Relaxed structures from a DFT study of these cases:
- tetrakis(ethylmethylamido)hafnium adsorbed on bare NiSi(010), in the setting Pnma, whose b is the shortest axis
- the reaction Hf(NEtMe)4 → HfC9H24N3* + C3H8N* (Hf(NEtMe)4 = tetrakis(ethylmethylamido)hafnium) on bare NiSi(010), in the setting Pnma, whose b is the shortest axis
- the reaction Hf(NEtMe)4 → C12H31HfN4* + H* (by C-H scission; Hf(NEtMe)4 = tetrakis(ethylmethylamido)hafnium) on bare NiSi(010), in the setting Pnma, whose b is the shortest axis
- the reaction Hf(NEtMe)4 → Hf(NEtMe)3* + NEtMe* (with further changes of bonds; Hf(NEtMe)4 = tetrakis(ethylmethylamido)hafnium) on bare NiSi(010), in the setting Pnma, whose b is the shortest axis

They can include metastable forms and reference structures, such as a clean host or a free molecule. Learned potentials proposed many of the starting structures, and made any amorphous part.

A slab (80 Ni and 80 Si atoms), relaxed in r2SCAN+rVV10 with the first 64 atoms held:
160
Lattice="15.057 0 0 -1.2938 15.0013 0 0 0 30" pbc="T T F"
Si 0.959 0.353 6
Si 8.488 0.353 6
Si 4.033 0.986 6
Si 11.562 0.986 6
Ni 6.283 1.199 6
Ni 13.811 1.199 6
Ni 0.978 2.612 6
Ni 8.506 2.612 6
Si 4.4 4.103 6
Si 11.929 4.103 6
Si -0.054 4.736 6
Si 7.474 4.736 6
Ni 2.195 4.949 6
Ni 9.724 4.949 6
Ni 4.419 6.363 6
Ni 11.947 6.363 6
Si 0.312 7.853 6
Si 7.841 7.853 6
Si 3.386 8.487 6
Si 10.915 8.487 6
Ni 5.636 8.699 6
Ni 13.164 8.699 6
Ni 0.331 10.113 6
Ni 7.859 10.113 6
Si 3.753 11.604 6
Si 11.282 11.604 6
Si -0.701 12.237 6
Si 6.827 12.237 6
Ni 1.548 12.45 6
Ni 9.077 12.45 6
Ni 3.772 13.863 6
Ni 11.3 13.863 6
Ni 2.463 1.138 7.674
Ni 9.991 1.138 7.674
Ni 4.686 2.551 7.674
Ni 12.215 2.551 7.674
Si 6.936 2.764 7.674
Si 14.464 2.764 7.674
Si 2.482 3.398 7.674
Si 10.01 3.398 7.674
Ni 5.904 4.888 7.674
Ni 13.432 4.888 7.674
Ni 0.599 6.302 7.674
Ni 8.127 6.302 7.674
Si 2.848 6.515 7.674
Si 10.377 6.515 7.674
Si 5.922 7.148 7.674
Si 13.451 7.148 7.674
Ni 1.816 8.639 7.674
Ni 9.344 8.639 7.674
Ni 4.04 10.052 7.674
Ni 11.568 10.052 7.674
Si 6.289 10.265 7.674
Si 13.818 10.265 7.674
Si 1.835 10.898 7.674
Si 9.363 10.898 7.674
Ni 5.257 12.389 7.674
Ni 12.785 12.389 7.674
Ni -0.048 13.802 7.674
Ni 7.48 13.802 7.674
Si 2.201 14.015 7.674
Si 9.73 14.015 7.674
Si 5.275 14.649 7.674
Si 12.804 14.649 7.674
Si 8.369 0.463 9.198
Si 11.682 0.877 9.198
Si 11.809 4.214 9.198
Si 0.066 4.627 9.198
Si 0.193 7.964 9.198
Si 3.506 8.378 9.198
Si 3.634 11.714 9.198
Si 6.947 12.128 9.198
Si 1.046 0.297 9.424
Si 3.97 1.068 9.424
Ni 13.905 1.155 9.355
Ni 6.227 1.277 9.368
Ni 1.061 2.563 9.369
Ni 8.454 2.701 9.356
Si 4.487 4.047 9.424
Si 7.41 4.818 9.424
Ni 2.288 4.905 9.355
Ni 9.667 5.027 9.369
Ni 4.502 6.313 9.369
Ni 11.895 6.452 9.355
Si 7.928 7.797 9.424
Si 10.852 8.568 9.424
Ni 5.729 8.655 9.355
Ni 13.108 8.778 9.369
Ni 7.942 10.064 9.369
Ni 0.279 10.202 9.355
Si 11.368 11.547 9.424
Si -0.765 12.319 9.424
Ni 9.17 12.406 9.355
Ni 1.492 12.528 9.369
Ni 11.383 13.814 9.369
Ni 3.72 13.952 9.355
Ni 10.004 1.132 10.635
Ni 12.207 2.564 10.636
Ni 13.445 4.882 10.636
Ni 0.591 6.314 10.636
Ni 1.828 8.632 10.636
Ni 4.032 10.064 10.636
Ni 5.27 12.382 10.637
Ni 7.472 13.814 10.637
Si 14.427 2.838 10.912
Si 10.086 3.367 10.913
Si 2.811 6.587 10.912
Si 13.527 7.117 10.913
Si 6.252 10.338 10.913
Si 1.91 10.867 10.913
Si 9.692 14.089 10.912
Si 5.351 14.618 10.913
Si 6.97 2.689 11.165
Si 2.405 3.427 11.164
Si 10.413 6.44 11.165
Si 5.847 7.176 11.164
Si 13.852 10.191 11.164
Si 9.286 10.925 11.164
Si 2.237 13.943 11.164
Si 12.728 14.677 11.164
Ni 2.536 1.135 11.251
Ni 4.677 2.625 11.25
Ni 5.977 4.885 11.251
Ni 8.119 6.374 11.251
Ni 9.419 8.635 11.251
Ni 11.559 10.124 11.25
Ni 12.859 12.386 11.251
Ni -0.057 13.876 11.25
Ni 13.517 1.523 12.52
Ni 8.855 2.346 12.52
Ni 1.901 5.275 12.521
Ni 12.296 6.098 12.521
Ni 5.343 9.023 12.521
Ni 0.679 9.848 12.52
Ni 8.783 12.774 12.52
Ni 4.12 13.599 12.521
Si 8.727 0.02 12.592
Si 0.657 0.705 12.625
Si 4.41 0.716 12.626
Ni 6.612 1.006 12.607
Si 11.21 1.196 12.59
Ni 0.759 2.923 12.606
Si 12.169 3.771 12.59
Si 4.097 4.455 12.625
Si 7.852 4.464 12.623
Ni 10.053 4.757 12.606
Si -0.405 4.946 12.591
Ni 4.2 6.673 12.605
Si 0.554 7.521 12.591
Si 7.538 8.206 12.624
Si 11.294 8.215 12.624
Ni 13.495 8.507 12.607
Si 3.036 8.697 12.59
Ni 7.64 10.424 12.607
Si 3.992 11.273 12.591
Si -0.324 11.966 12.624
Si 10.979 11.956 12.623
Ni 1.877 12.259 12.605
Si 6.476 12.447 12.592
Ni 11.082 14.174 12.605

A slab (12 C, 32 H, 1 Hf, 4 N, 80 Ni and 80 Si atoms), relaxed in r2SCAN+rVV10 with the first 64 atoms held:
209
Lattice="15.057 0 0 -1.2938 15.0013 0 0 0 30" pbc="T T F"
Si 0.959 0.353 6
Si 8.488 0.353 6
Si 4.033 0.986 6
Si 11.562 0.986 6
Ni 6.283 1.199 6
Ni 13.811 1.199 6
Ni 0.978 2.612 6
Ni 8.506 2.612 6
Si 4.4 4.103 6
Si 11.929 4.103 6
Si -0.054 4.736 6
Si 7.474 4.736 6
Ni 2.195 4.949 6
Ni 9.724 4.949 6
Ni 4.419 6.363 6
Ni 11.947 6.363 6
Si 0.312 7.853 6
Si 7.841 7.853 6
Si 3.386 8.487 6
Si 10.915 8.487 6
Ni 5.636 8.699 6
Ni 13.164 8.699 6
Ni 0.331 10.113 6
Ni 7.86 10.113 6
Si 3.753 11.604 6
Si 11.282 11.604 6
Si -0.701 12.237 6
Si 6.827 12.237 6
Ni 1.548 12.45 6
Ni 9.077 12.45 6
Ni 3.772 13.863 6
Ni 11.3 13.863 6
Ni 2.463 1.138 7.674
Ni 9.991 1.138 7.674
Ni 4.686 2.552 7.674
Ni 12.215 2.552 7.674
Si 6.936 2.764 7.674
Si 14.464 2.764 7.674
Si 2.482 3.398 7.674
Si 10.01 3.398 7.674
Ni 5.904 4.888 7.674
Ni 13.432 4.888 7.674
Ni 0.599 6.302 7.674
Ni 8.127 6.302 7.674
Si 2.848 6.515 7.674
Si 10.377 6.515 7.674
Si 5.922 7.148 7.674
Si 13.451 7.148 7.674
Ni 1.816 8.639 7.674
Ni 9.344 8.638 7.674
Ni 4.04 10.052 7.674
Ni 11.568 10.052 7.674
Si 6.289 10.265 7.674
Si 13.818 10.265 7.674
Si 1.835 10.898 7.674
Si 9.363 10.898 7.674
Ni 5.257 12.389 7.674
Ni 12.785 12.389 7.674
Ni -0.048 13.802 7.674
Ni 7.48 13.802 7.674
Si 2.202 14.015 7.674
Si 9.73 14.015 7.674
Si 5.275 14.649 7.674
Si 12.804 14.648 7.674
Si 8.346 0.49 9.166
Si 11.701 0.876 9.177
Si 11.816 4.221 9.191
Si 0.068 4.624 9.192
Si 0.181 7.963 9.193
Si 3.538 8.372 9.188
Si 3.621 11.72 9.177
Si 6.971 12.101 9.179
Ni 13.917 1.158 9.345
Ni 6.208 1.289 9.347
Ni 2.287 4.907 9.349
Ni 3.714 13.959 9.341
Si 1.053 0.297 9.423
Si 3.955 1.071 9.423
Ni 1.066 2.563 9.366
Ni 8.446 2.722 9.373
Si 4.48 4.049 9.418
Si 7.412 4.832 9.41
Ni 9.671 5.034 9.379
Ni 4.516 6.314 9.382
Ni 11.894 6.454 9.354
Si 7.946 7.79 9.43
Si 10.823 8.566 9.449
Ni 5.771 8.656 9.41
Ni 13.094 8.775 9.368
Ni 7.955 10.053 9.388
Ni 0.275 10.2 9.358
Si 11.363 11.535 9.412
Si -0.763 12.314 9.416
Ni 9.182 12.378 9.413
Ni 1.489 12.532 9.378
Ni 11.387 13.806 9.381
Ni 10.001 1.14 10.585
Ni 12.224 2.563 10.617
Ni 13.454 4.877 10.631
Ni 0.587 6.313 10.625
Ni 1.835 8.627 10.598
Ni 4.07 10.073 10.599
Ni 5.274 12.385 10.566
Ni 7.45 13.833 10.57
Si 14.442 2.833 10.915
Si 10.122 3.362 10.897
Si 2.803 6.584 10.9
Si 13.527 7.114 10.913
Si 1.933 10.851 10.891
Si 9.671 14.124 10.878
Si 5.33 14.633 10.886
Si 6.323 10.369 11.012
Ni 4.653 2.622 11.238
Si 6.922 2.626 11.165
Si 2.387 3.432 11.169
Ni 5.965 4.894 11.215
Si 10.435 6.428 11.182
Si 5.89 7.208 11.215
Ni 11.534 10.102 11.231
Si 13.834 10.175 11.173
Ni 12.864 12.39 11.23
Si 2.247 13.975 11.157
Si 12.761 14.695 11.158
Ni 2.534 1.14 11.257
Ni 8.12 6.381 11.255
Ni 9.416 8.572 11.343
Si 9.081 10.818 11.296
Ni -0.05 13.882 11.251
Si 7.918 4.407 12.436
Si 10.923 12 12.404
Ni 8.735 12.797 12.435
Si 8.736 0.016 12.55
Ni 13.514 1.531 12.524
Ni 8.869 2.316 12.479
Ni 1.89 5.291 12.53
Ni 12.325 6.073 12.535
Si 3.041 8.706 12.543
Ni 0.692 9.845 12.496
Si 3.99 11.279 12.517
Si 6.413 12.576 12.503
Ni 4.137 13.592 12.507
Ni 6.612 0.965 12.634
Si 11.205 1.214 12.554
Ni 0.754 2.925 12.624
Si 12.219 3.749 12.592
Si 4.081 4.458 12.609
Ni 10.1 4.727 12.614
Si -0.407 4.949 12.594
Ni 4.2 6.678 12.583
Si 0.585 7.518 12.583
Si 11.336 8.202 12.636
Ni 13.527 8.487 12.623
Ni 5.332 9.072 12.578
Si -0.318 11.963 12.603
Ni 1.875 12.267 12.559
Ni 11.077 14.193 12.559
Si 0.665 0.702 12.662
Si 4.398 0.716 12.673
Si 7.521 8.183 12.83
Ni 7.464 10.554 13.021
H 6.7 5.538 14.058
H 9.082 5.96 14.503
H 5.545 6.725 14.59
N 7.537 7.407 14.582
H 10.092 11.196 14.594
H 9.652 7.609 14.724
H 9.648 9.506 14.702
C 6.542 6.32 14.814
C 8.864 6.913 15.007
N 8.046 10.866 15.01
H 8.348 12.962 14.988
C 9.454 10.484 15.139
H 5.846 12.645 15.126
H 2.839 10.258 15.238
H 4.111 11.454 15.253
Hf 6.668 9.324 15.47
H 3.383 7.916 15.556
C 7.907 12.196 15.643
C 3.705 10.614 15.818
N 4.7 9.552 15.871
C 6.487 12.554 16.006
H 8.893 6.751 16.082
C 6.587 5.677 16.189
H 9.777 10.501 16.185
H 7.428 4.988 16.28
H 5.673 5.097 16.328
C 4.103 8.294 16.297
H 4.866 7.525 16.447
H 6.463 13.515 16.523
H 8.51 12.18 16.561
H 6.055 11.81 16.686
H 6.657 6.416 16.989
H 9.277 8.651 17.027
H 2.473 11.894 17.027
C 3.227 11.118 17.176
H 3.589 8.392 17.261
N 7.229 9 17.422
H 2.768 10.327 17.773
H 4.046 11.55 17.754
C 8.581 8.69 17.862
H 5.417 9.624 18.243
H 8.64 7.719 18.371
C 6.363 9.208 18.587
H 8.952 9.448 18.567
H 5.57 7.2 18.834
H 6.827 9.969 19.234
C 6.085 7.961 19.422
H 6.997 7.521 19.828
H 5.444 8.221 20.267

A slab (12 C, 32 H, 1 Hf, 4 N, 80 Ni and 80 Si atoms), relaxed in r2SCAN+rVV10 with the first 64 atoms held:
209
Lattice="15.057 0 0 -1.2938 15.0013 0 0 0 30" pbc="T T F"
Si 0.959 0.353 6
Si 8.488 0.353 6
Si 4.033 0.986 6
Si 11.562 0.986 6
Ni 6.283 1.199 6
Ni 13.811 1.199 6
Ni 0.978 2.612 6
Ni 8.506 2.612 6
Si 4.4 4.103 6
Si 11.929 4.103 6
Si -0.054 4.736 6
Si 7.474 4.736 6
Ni 2.195 4.949 6
Ni 9.724 4.949 6
Ni 4.419 6.363 6
Ni 11.947 6.363 6
Si 0.312 7.853 6
Si 7.841 7.853 6
Si 3.386 8.487 6
Si 10.915 8.487 6
Ni 5.636 8.699 6
Ni 13.164 8.699 6
Ni 0.331 10.113 6
Ni 7.86 10.113 6
Si 3.753 11.604 6
Si 11.282 11.604 6
Si -0.701 12.237 6
Si 6.827 12.237 6
Ni 1.548 12.45 6
Ni 9.077 12.45 6
Ni 3.772 13.863 6
Ni 11.3 13.863 6
Ni 2.463 1.138 7.674
Ni 9.991 1.138 7.674
Ni 4.686 2.552 7.674
Ni 12.215 2.552 7.674
Si 6.936 2.764 7.674
Si 14.464 2.764 7.674
Si 2.482 3.398 7.674
Si 10.01 3.398 7.674
Ni 5.904 4.888 7.674
Ni 13.432 4.888 7.674
Ni 0.599 6.302 7.674
Ni 8.127 6.302 7.674
Si 2.848 6.515 7.674
Si 10.377 6.515 7.674
Si 5.922 7.148 7.674
Si 13.451 7.148 7.674
Ni 1.816 8.639 7.674
Ni 9.344 8.638 7.674
Ni 4.04 10.052 7.674
Ni 11.568 10.052 7.674
Si 6.289 10.265 7.674
Si 13.818 10.265 7.674
Si 1.835 10.898 7.674
Si 9.363 10.898 7.674
Ni 5.257 12.389 7.674
Ni 12.785 12.389 7.674
Ni -0.048 13.802 7.674
Ni 7.48 13.802 7.674
Si 2.202 14.015 7.674
Si 9.73 14.015 7.674
Si 5.275 14.649 7.674
Si 12.804 14.648 7.674
Si 8.341 0.502 9.152
Si 11.714 0.859 9.167
Si 11.789 4.246 9.167
Si 0.109 4.613 9.161
Si 0.185 7.992 9.178
Si 3.514 8.357 9.181
Si 3.605 11.733 9.175
Si 6.982 12.112 9.169
Ni 8.447 2.727 9.345
Ni 3.714 13.969 9.343
Si 1.057 0.279 9.432
Si 3.962 1.079 9.419
Ni 13.925 1.142 9.361
Ni 6.211 1.301 9.364
Ni 1.084 2.548 9.372
Si 4.502 4.037 9.426
Si 7.401 4.827 9.425
Ni 2.316 4.904 9.35
Ni 9.656 5.05 9.375
Ni 4.513 6.303 9.356
Ni 11.887 6.481 9.365
Si 7.942 7.792 9.418
Ni 5.744 8.643 9.368
Ni 13.086 8.812 9.412
Ni 7.965 10.052 9.387
Ni 0.237 10.232 9.415
Ni 9.207 12.379 9.398
Ni 1.462 12.534 9.383
Ni 11.41 13.783 9.395
Si 10.827 8.587 9.461
Si 11.404 11.498 9.492
Si -0.82 12.343 9.484
Ni 10.003 1.151 10.549
Ni 13.473 4.877 10.535
Ni 7.459 13.845 10.536
Ni 12.215 2.577 10.563
Ni 0.612 6.315 10.583
Ni 1.831 8.615 10.621
Ni 4.026 10.057 10.572
Ni 5.271 12.398 10.557
Si 14.435 2.853 10.877
Si 10.094 3.371 10.877
Si 2.83 6.585 10.909
Si 13.554 7.115 10.867
Si 6.232 10.369 10.876
Si 1.919 10.846 10.896
Si 9.678 14.13 10.861
Si 5.358 14.635 10.876
Si 6.975 2.687 11.169
Si 2.428 3.443 11.168
Ni 8.123 6.378 11.235
Si 10.436 6.475 11.182
Si 5.78 7.137 11.172
Si 13.806 10.229 11.223
Si 9.311 10.922 11.206
Si 2.242 13.962 11.155
Si 12.716 14.657 11.192
Ni 2.552 1.15 11.252
Ni 4.684 2.632 11.262
Ni 5.984 4.873 11.26
Ni 9.446 8.617 11.337
Ni -0.057 13.879 11.285
Ni 11.508 10.118 11.476
Ni 12.826 12.367 11.46
Ni 12.386 6.033 12.433
Ni 8.7 12.854 12.423
Si 8.749 0.013 12.535
Si 11.176 1.301 12.522
Ni 13.5 1.543 12.465
Ni 8.889 2.327 12.494
Si 12.202 3.753 12.543
Si -0.409 4.967 12.522
Ni 1.895 5.286 12.511
Si 0.478 7.522 12.528
Si 7.468 8.28 12.458
Ni 5.301 9.055 12.485
Ni 0.628 9.833 12.478
Si 4.086 11.253 12.526
Si 6.43 12.523 12.544
Ni 4.153 13.592 12.476
Si 0.661 0.745 12.572
Si 4.424 0.718 12.635
Ni 6.631 0.99 12.596
Ni 0.752 2.95 12.581
Si 7.877 4.454 12.61
Ni 10.078 4.746 12.569
Ni 13.409 8.516 12.643
Si 3.002 8.694 12.601
Ni 7.592 10.494 12.592
Ni 1.981 12.236 12.57
Ni 11.005 14.265 12.603
Si 4.099 4.455 12.67
Ni 4.163 6.683 12.65
Si -0.227 12.05 12.709
Si 10.841 12.049 12.78
Si 11.241 8.022 12.961
H 9.868 9.722 14.048
Hf 12.847 10.527 14.214
H 8.688 8.098 14.534
N -0.57 12.051 14.537
H 13.194 13.706 14.477
H 9.022 6.377 14.618
N 10.716 7.626 14.605
N 10.806 11.537 14.609
H 2.094 12.839 14.564
H 8.778 10.924 14.726
H 11.234 14.429 14.701
C 9.783 10.481 14.81
H 12.657 6.897 14.97
C 9.344 7.36 15.01
H 0.863 10.579 14.952
H -0.217 14.096 14.961
H 9.27 12.836 15.137
C -1.013 13.35 15.054
H 11.369 5.732 15.309
C 11.647 6.796 15.367
H -0.428 8.479 15.38
C 0.538 11.529 15.389
C 1.73 12.458 15.535
C 10.28 12.632 15.516
C 10.985 13.956 15.665
H 9.891 10.022 15.792
H 2.561 11.912 15.983
N 13.079 9.737 16.066
H 13.774 13.258 16.109
H 1.516 13.329 16.155
H 10.283 14.638 16.15
C 14.16 8.787 16.318
H 11.883 13.91 16.273
H 11.657 7.094 16.419
H 0.11 11.32 16.373
C 9.088 7.388 16.511
H 10.166 12.176 16.505
H 8.011 7.343 16.686
H 13.775 7.884 16.807
H 9.539 6.535 17.019
H 9.471 8.3 16.974
H -0.113 9.205 16.96
H 11.421 10.581 17
C 12.313 10.014 17.273
H 11.962 9.062 17.7
H 13.371 11.775 17.971
C 13.069 10.794 18.346
H 13.963 10.267 18.68
H 12.43 10.948 19.218

A slab (12 C, 32 H, 1 Hf, 4 N, 80 Ni and 80 Si atoms), relaxed in r2SCAN+rVV10 with the first 64 atoms held:
209
Lattice="15.057 0 0 -1.2938 15.0013 0 0 0 30" pbc="T T F"
Si 0.959 0.353 6
Si 8.488 0.353 6
Si 4.033 0.986 6
Si 11.562 0.986 6
Ni 6.283 1.199 6
Ni 13.811 1.199 6
Ni 0.978 2.612 6
Ni 8.506 2.612 6
Si 4.4 4.103 6
Si 11.929 4.103 6
Si -0.054 4.736 6
Si 7.474 4.736 6
Ni 2.195 4.949 6
Ni 9.724 4.949 6
Ni 4.419 6.363 6
Ni 11.947 6.363 6
Si 0.312 7.853 6
Si 7.841 7.853 6
Si 3.386 8.487 6
Si 10.915 8.487 6
Ni 5.636 8.699 6
Ni 13.164 8.699 6
Ni 0.331 10.113 6
Ni 7.86 10.113 6
Si 3.753 11.604 6
Si 11.282 11.604 6
Si -0.701 12.237 6
Si 6.827 12.237 6
Ni 1.548 12.45 6
Ni 9.077 12.45 6
Ni 3.772 13.863 6
Ni 11.3 13.863 6
Ni 2.463 1.138 7.674
Ni 9.991 1.138 7.674
Ni 4.686 2.552 7.674
Ni 12.215 2.552 7.674
Si 6.936 2.764 7.674
Si 14.464 2.764 7.674
Si 2.482 3.398 7.674
Si 10.01 3.398 7.674
Ni 5.904 4.888 7.674
Ni 13.432 4.888 7.674
Ni 0.599 6.302 7.674
Ni 8.127 6.302 7.674
Si 2.848 6.515 7.674
Si 10.377 6.515 7.674
Si 5.922 7.148 7.674
Si 13.451 7.148 7.674
Ni 1.816 8.639 7.674
Ni 9.344 8.638 7.674
Ni 4.04 10.052 7.674
Ni 11.568 10.052 7.674
Si 6.289 10.265 7.674
Si 13.818 10.265 7.674
Si 1.835 10.898 7.674
Si 9.363 10.898 7.674
Ni 5.257 12.389 7.674
Ni 12.785 12.389 7.674
Ni -0.048 13.802 7.674
Ni 7.48 13.802 7.674
Si 2.202 14.015 7.674
Si 9.73 14.015 7.674
Si 5.275 14.649 7.674
Si 12.804 14.648 7.674
Si 0.828 0.482 9.185
Si 4.174 0.87 9.177
Si 4.274 4.222 9.184
Si 7.604 4.612 9.183
Si 7.713 7.983 9.18
Si 11.054 8.378 9.192
Si 11.152 11.724 9.183
Si -0.573 12.118 9.186
Ni 6.389 1.154 9.35
Ni 8.59 2.549 9.344
Ni 7.808 10.218 9.343
Ni 1.647 12.409 9.343
Ni 11.245 13.957 9.348
Si 8.58 0.284 9.425
Si 11.491 1.062 9.422
Ni 13.747 1.283 9.369
Ni 0.921 2.722 9.387
Si 12.021 4.045 9.409
Si -0.126 4.822 9.428
Ni 9.827 4.894 9.38
Ni 2.128 5.04 9.391
Ni 12.042 6.31 9.396
Ni 4.358 6.454 9.361
Si 3.307 8.564 9.433
Ni 13.286 8.626 9.406
Ni 5.569 8.786 9.377
Ni 0.42 10.045 9.382
Si 3.843 11.554 9.415
Si 6.762 12.33 9.426
Ni 9.016 12.54 9.366
Ni 3.868 13.814 9.369
Si 0.427 7.756 9.475
Ni 2.491 1.136 10.583
Ni 4.685 2.565 10.605
Ni 5.924 4.87 10.609
Ni 8.108 6.316 10.592
Ni 9.351 8.656 10.611
Ni 11.549 10.077 10.618
Ni 12.791 12.389 10.611
Ni -0.056 13.821 10.6
Si 6.911 2.827 10.91
Si 2.575 3.389 10.922
Si 10.306 6.628 10.881
Si 6.007 7.109 10.887
Si 13.765 10.359 10.88
Si 9.433 10.889 10.91
Si 2.165 14.094 10.892
Si 12.876 14.615 10.898
Si 1.786 10.923 11.148
Ni 12.201 2.605 11.22
Si 14.501 2.71 11.187
Si 9.821 3.354 11.17
Si 2.859 6.389 11.192
Si 13.453 7.174 11.221
Ni 4.047 10.14 11.231
Si 6.345 10.229 11.156
Si 9.774 13.932 11.172
Si 5.217 14.698 11.17
Ni 10.065 1.105 11.255
Ni 13.519 4.877 11.264
Ni 1.868 8.62 11.274
Ni 5.338 12.405 11.252
Ni 7.472 13.885 11.265
Ni 0.582 6.348 11.45
Si 11.534 4.523 12.356
Si 3.679 1.183 12.543
Ni 5.973 1.539 12.529
Ni 1.371 2.323 12.47
Si 4.635 3.766 12.544
Ni 9.382 5.289 12.471
Ni 4.769 6.087 12.471
Si 3.792 8.225 12.509
Ni 12.902 9.028 12.473
Ni 8.221 9.854 12.525
Ni 0.103 10.457 12.55
Ni 1.252 12.772 12.485
Ni 11.669 13.591 12.528
Si 1.202 0.013 12.556
Si 11.935 0.705 12.641
Ni 14.135 1.003 12.591
Si 7.089 4.968 12.589
Ni 11.714 6.716 12.555
Si 8.092 7.532 12.551
Ni 5.977 8.521 12.562
Si 10.574 8.753 12.564
Si 11.52 11.274 12.587
Si 3.462 11.953 12.632
Ni 9.407 12.26 12.619
Si -1.06 12.481 12.568
Ni 3.555 14.17 12.582
Si 8.177 0.703 12.684
Ni 8.219 2.937 12.672
Ni 2.498 4.734 12.72
Si 7.2 11.98 12.659
Si 0.264 4.391 12.81
Si 0.093 8.217 12.786
H 12.627 3.948 14.513
H 13.078 5.65 14.461
H 2.24 9.064 14.496
H 14.2 2.255 14.579
N -0.355 4.296 14.643
N 0.431 7.992 14.702
H 0.826 10.072 14.695
H 0.83 2.58 14.915
C 13.316 4.695 14.93
H 4.75 6.656 15.007
H 2.876 2.725 15.055
H 13.458 7.466 15.12
C 1.314 9.152 15.071
H 13.773 9.188 15.082
C -0.18 2.902 15.164
Hf 1.138 5.887 15.188
H 3.303 7.588 15.298
H 4.764 4.289 15.366
C 14.189 8.224 15.397
N 3.07 5.492 15.541
C 3.858 6.711 15.644
C 3.876 4.372 16.012
H 13.134 4.746 16.001
C 3.157 3.046 16.059
H 3.817 2.283 16.474
H 14.332 8.221 16.474
C 14.595 2.708 16.643
C 1.609 9.32 16.552
H 2.264 3.096 16.685
H 4.176 6.893 16.681
H 2.359 10.106 16.658
H 14.905 1.697 16.913
H 13.535 2.796 16.881
H 4.255 4.631 17.015
H 2.004 8.41 17.005
H 13.642 6.276 17.068
H 0.731 9.628 17.119
N 0.679 5.947 17.198
H 0.096 3.415 17.255
H 2.674 6.042 17.828
C 14.413 6.064 17.802
H 14.115 5.152 18.333
C 1.682 5.978 18.27
H 14.397 6.885 18.533
H 1.849 3.855 18.708
H 1.534 6.901 18.853
C 1.656 4.793 19.231
H 0.705 4.704 19.757
H 2.435 4.921 19.985
